First-principles data

According to BEEF-vdW, a neutral H interstitial in SrAcFeO4 (space group I4mm) (35-atom cell) has a N(E) within ~0.4 eV of EF of 0.405 states/eV per atom, a spin polarization near EF of -74.49 %, a total spin moment per cell of 21.44 μ_B and a largest local spin magnetic moment μ_spin of 3.563 μ_B.
At the HSEsol level, orthorhombic ordered Ta1.5Nb2.5N3 (space group Amm2) shows a N(E) within ~0.4 eV of EF of 0.284 states/eV per atom and an energy of mixing ΔE_mix (reference states: Nb4N3 and Ta4N3, both in space group I4/mmm) of 0.489 meV/atom.
According to DFT (r2SCAN), a neutral Ge vacancy (next to 5 Ge, 3 Mo and 2 W) in WMoGe4 (space group Cmmm) (36-atom cell) has a N(E) within ~0.4 eV of EF of 0.338 states/eV per atom.
At the DFT-LDA level, trigonal Zr3SeTe5 (space group P3m1) shows a N(E) within ~0.4 eV of EF of 0.308 states/eV per atom.
At the DFT (r2SCAN) level, neutral antisite germanium on the indium sublattice in hexagonal Zr4InGeN2 (space group P-6m2) (32-atom supercell) shows a N(E) within ~0.4 eV of EF of 0.434 states/eV per atom.
According to HISS, delta-AuSn has a N(E) within ~0.4 eV of EF of 0.274 states/eV per atom.
At the DFT (r2SCAN) level, monoclinic Sr4Cu15AgAs8 (space group Cm) shows a N(E) within ~0.4 eV of EF of 0.222 states/eV per atom.
At the optB88-vdW level, substitutional lutetium on the yttrium site (next to 6 Te) in orthorhombic Y5PtTe4 (space group Fmmm) (site fraction 1/15) shows a N(E) within ~0.4 eV of EF of 0.604 states/eV per atom.
At the DFT-LDA level, P substituting for N in LaIr2B2N (space group I4/mmm) (1 in 5) shows a N(E) within ~0.4 eV of EF of 0.169 states/eV per atom.
At the MVS level, monoclinic MgAg5Ga6 (space group C2/m) shows a N(E) within ~0.4 eV of EF of 0.309 states/eV per atom.
At the OFR2 level, substitutional zinc on the copper site in monoclinic Ti5CuSb2 (space group C2/c) (site fraction 1/4) shows a N(E) within ~0.4 eV of EF of 1.087 states/eV per atom.
According to HSE12s, a neutral native silicon interstitial in tetragonal Mg2IrSi2 (space group P4/mbm) (40-atom supercell) has a N(E) within ~0.4 eV of EF of 0.144 states/eV per atom.
At the hybrid DFT (HSE06) level, a neutral ruthenium monovacancy in tetragonal TaRuCo2 (space group I4/mmm) (32-atom supercell) shows a N(E) within ~0.4 eV of EF of 0.647 states/eV per atom.
At the hybrid DFT (HSE06) level, a neutral La-on-Ag antisite in La5Ag2Zn (space group I4/mcm) (32-atom cell) shows a N(E) within ~0.4 eV of EF of 0.871 states/eV per atom.
At the BEEF-vdW level, substitutional tellurium on the selenium site (3-fold site) in cubic Sb5Se8 (space group F-43m) (site fraction 1/32) (remark: doubtful: the cells may differ in a second way, such as a distortion that only some of them made, so their differences needn't come from the stated change) shows a N(E) within ~0.4 eV of EF of 0.238 states/eV per atom.
According to DFT (PBEsol), In substituting for Pd in ScPdNiSi3 (space group C2/m) (1 in 8) has a N(E) within ~0.4 eV of EF of 0.365 states/eV per atom.